Crystal; Symmetry; System; Theory; Remark; Result
electron-induced ionization and fragmentation of an isolated SF5Br molecule into a weakly bound SF4Br⁺ complex and atomic fluorine (2 outgoing electrons); -; -; PBE0-D3(BJ)//ωB97X-D3(BJ); not checked against measurements; minimum energy thermochemically required for the reaction at 0 K 12.91 eV
gaseous Sn(dmamp)2; -; name: bis(1-dimethylamino-2-methyl-2-propoxo)tin; binary-encounter-Bethe (BEB) theory on Hartree-Fock orbitals with an ωB97M-V threshold; not checked against measurements; "peak total electron-impact ionisation cross-section 42.0 Å²; electron ionization (EI) cross-section peak energy 77 eV"
hydroxylated m-ZrO2(001) (7.5 bridging OH nm⁻²); -; reaction O-H* + Ti(OiPr)4 → O-Ti(OiPr)3* + iPrOH (first ligand exchange), 1.07 nm² supercell; r2SCAN+rVV10; crowded by its periodic images; "zero-point vibrational energy (ZPVE) correction to the barrier height, measured from the adsorbed state -0.07 eV; zero-point correction to ETS, with the separated reactants as the zero of energy -0.07 eV"
dehydrated a-SiO2 surface carrying free OH groups (1.4 per nm²) alongside strained, exposed Si atoms; -; "C atom (in C4F6; bonded to 2 F and C) of reacted hexafluorobutadiene (inserted into a surface Si-O bond), adsorbate coverage of 0.69 per nm²"; r2SCAN+rVV10; "one small patch, and a learned potential made the glass; the surface is metastable, as it has a lower form; other products may be lower"; "C-F bond distance 1.31 angstrom; bond length d(C-C) 1.33 angstrom; height above the topmost non-hydrogen atom of the adsorbate-free surface 2.5 angstrom"
single gas-phase pair of neutral Rb and Sn atoms; -; lowest state found, E(AB) − E(A) − E(B); scalar-relativistic Hartree-Fock; not checked against measurements; "interaction energy at a separation of 0.7 Å 946.0 eV; interaction energy at a separation of 0.8 Å 576.8 eV; interaction energy at a separation of 0.9 Å 357.9 eV; interaction energy at a separation of 1 Å 231.0 eV; interaction energy at a separation of 1.1 Å 154.8 eV; interaction energy at a separation of 1.2 Å 106.7 eV"
amorphous oxide of In and Ga in the atomic ratio 3:1; -; random atom, defect-free; LAK ΔSCF on r2SCAN geometries; "not checked against measurements; a learned potential made the glass"; "mean shift in O 1s core-electron binding energy (ΔCEBE) across 32 sites, measured from the oxygen average in the defect-free film 0.12 eV; O 1s core-level binding energy shift relative to the O average in the defect-free film (minimum over 32 sites) -0.74 eV; highest of 32 site-resolved oxygen 1s binding-energy shifts, with the oxygen mean in the defect-free film taken as zero 0.97 eV; 1-sigma scatter of the oxygen 1s core-electron binding energy shift (ΔCEBE) across 32 sites 0.38 eV; ΔBE(O 1s) vs. the defect-free film's O mean, avg. of the 8 sites bonded to 2 In + 1 Ga 0.27 eV; mean O 1s core-level binding-energy shift over the 6 sites bonded to 3 In (relative to the O mean in the defect-free film) -0.29 eV"
Ti2N; P42/mnm; Si migration by the vacancy mechanism, on Ti's site, paired with a vacancy of Ti; optB86b-vdW on r2SCAN geometries; the same calculation in r2SCAN missed its lab check; Ea for diffusion at constant cv 1.66 eV
amorphous In-Zn oxide (In:Zn = 1:5); -; "O atom (neighbours Zn at 1.95 Å (which has 4 O), Zn at 2.04 Å (5 O), Zn at 2.05 Å (4 O), Zn at 2.11 Å (4 O); 1.92 Å from the defect) at an O vacancy (charge +2; the missing O was bonded to 4 Zn; nearest metals Zn at 1.9 Å, Zn at 2.0 Å, Zn at 2.1 Å, Zn at 2.5 Å and Zn at 2.9 Å)"; LAK on r2SCAN geometries; "such values missed their lab check; a learned potential made the glass"; "oxygen-17 quadrupolar coupling C_Q 1.56 MHz; EFG asymmetry parameter η 0.41"
splitting of the B–O bond of BF2-OSi(OH)3 (a molecular model of borosilicate glass) on reaction with H3PO4 in water; -; 1 M etchant, 3 more waters treated explicitly, associative channel; ωB97M-V/C-PCM//B3LYP-D4; "this method missed its lab check; the change with temperature is unreliable; rough, as its top isn't a saddle"; "per-bond log10 TST rate (rate in s⁻¹) for 1 M etchant at T = 80 °C 1.5; per-bond log10 TST rate (rate in s⁻¹) for 1 M etchant at T = 160 °C 3.4"
SiH2 on freestanding 1L-MoS2; -; intact molecule, surface coverage 0.72 nm^-2; r2SCAN+rVV10; -; "net charge of the adsorbed species by Bader partitioning 0.25 e; vacuum level shift ΔE_vac due to adsorption 0.12 eV"
amorphous InGaZnO4; -; "H atom (neighbours Ga at 1.53 Å (which has 3 O), In at 2.28 Å (4 O); nearest O at 2.52 and 2.67 Å) at an O vacancy holding one H (charge -1; as H on metal; the missing O was bonded to 1 In, 1 Ga and 1 Zn; nearest metals In at 1.9 Å, Ga at 2.1 Å, Zn at 2.1 Å, Ga at 2.8 Å and Ga at 3.2 Å)"; r2SCAN meta-GGA; "such values missed their lab check, which had only other elements; a learned potential made the glass; it may ionize in a larger cell; metals trap two of the electrons, and in HSE06 such forms are almost never as stable as charge +1"; "²H quadrupole coupling constant C_Q 0.087 MHz; EFG asymmetry parameter η 0.01"
the reaction Al(Me-amd)I* → AlI* + Me-amd* on Al/Sc-terminated Al3Sc(111); -; Me-amd: N,N'-dimethylacetamidinate; harmonic transition-state theory on RPBE//rev-vdW-DF2; DFT didn't follow the whole path; "base-10 logarithm of the forward reaction rate constant in s⁻¹ at 200 °C 2.9; base-10 logarithm of the forward reaction rate constant in s⁻¹ at 300 °C 4.2; base-10 logarithm of the forward reaction rate constant in s⁻¹ at 400 °C 5.2; base-10 logarithm of the per-site reverse rate constant in s⁻¹ at 300 °C and unit coverages 11.8"
second transition state of Si-N bond breaking during aqueous etching of SiCN with HF (modeled by the Si(CH3)(OH)2-NHSiH3 cluster); -; "3 further explicit waters, etchant at 1 mol/L, associative path; at this point: Si-N breaks"; ωB97M-V/SMD//B3LYP-D4; -; "Wiberg bond order (WBO) of the silicon–nitrogen bond to the leaving group 0.19; IAO net charge q(Si) of the central atom 1.84 e; q_IAO(leaving N) -0.98 e"
an O vacancy near the interface of HfO2 on Si(001); -; 0.3 Å into the amorphous HfO2 from interface 1, the upper (001) face of Si against HfO2, total charge 0, reaction: among the atoms of the O vacancy + H2, a step that breaks Si-H, Si-H and O-Hf and forms Si-H and Si-H; HSE06 hybrid DFT; "one path at one site in one model; not checked against measurements"; reaction energy 0.32 eV
H2O(ads) on Ni(111); -; -; rev-vdW-DF2; -; "change in zero-point energy upon adsorption 0.07 eV; net charge of the adsorbed species by Bader analysis 0.03 e; ΔWF on adsorption, 0.85 nm² per adsorbate -0.63 eV; maximum harmonic vibrational wavenumber of the adsorbate 3635 1/cm"
N dangling bond (backed by two Si) with added F near the interface of nitrided SiO2 on Si(001); -; a-SiO2 side of interface 2, d = 2.0 Å; HSE06 hybrid DFT; "one site in one model; the site was built around H, so may be tight; a lower structure may be missing; not checked against measurements"; "F binding energy at fixed charge state q = 0 (free-atom reference, positive = bound) 2.65 eV; F binding energy with respect to the isolated atom, Fermi energy at the valence-band edge of Si (positive if binding is favourable) 2.42 eV; binding energy Eb with respect to a free F atom (EF at Si mid-gap, Eb > 0 if bound) 1.85 eV; Eb vs. free F atom (EF = EC of Si, positive if bound) 1.29 eV"